Computed values

Calculations on the (11-20) surface plane of Co3Zn (space group R-3m) (5.0 Å slab) with DFT-PBEsol yield a near-Fermi-level density of states (DOS, window half-width ≈ 0.2 eV) of 0.973 states/eV per atom, a spin polarization around the Fermi energy of -66.06 % and a highest spin moment of any atom of 1.856 μB.
With HISS, we obtain for the (1 0 1) surface plane of Ti6CSb2 (space group Fm-3m) (14.3 Å slab) a near-Fermi-level density of states (DOS, window half-width ≈ 0.2 eV) of 0.482 states/eV per atom.
Calculations on LuPb2 (space group I4/mmm) with r2SCAN+SOC yield a near-Fermi-level density of states (DOS, window half-width ≈ 0.2 eV) of 0.828 states/eV per atom and an average Fermi velocity of 5.962 10⁵ m/s.
With DFT-r2SCAN, we obtain for the (1 0 0) surface plane of TaRuRhGe (space group I-4m2) (8.0 Å slab) a near-Fermi-level density of states (DOS, window half-width ≈ 0.2 eV) of 0.705 states/eV per atom.